DFT results

formula; space group; case; functional; D(E) averaged from about 0.2 eV below to about 0.2 eV above E_F [states/eV per atom]
(11-20)-oriented trigonal NbTa2HfN4 surface; P3m1; slab thickness = 6.0 Å; mBEEF; 0.519
(11-20)-oriented trigonal BiSnAuNi surface; P3m1; slab thickness = 8.4 Å; optPBE-vdW; 0.664